Simulation summary

compound, symmetry, case, functional, result
(11-20) AgAlCu5Pt surface, R3m, 10.4 Å film, PET-OMat-S (machine-learned potential), γ_surf 1.26 J/m2
HfN8Nb2Ti5, I4/mmm, -, PET-OMat-S (machine-learned potential), C44 116.1 GPa; polycrystalline Poisson's ratio ν (Hill average) 0.274